DFT results

When the (1 0 0) facet of HgAg2GeO4 [Fmm2] is calculated with r2SCAN, the E_surf is 0.45 J m⁻².

We ran r2SCAN on the (301) surface of Fe8Ga [I4/mmm] and found that its E_surf is 2.26 J m⁻².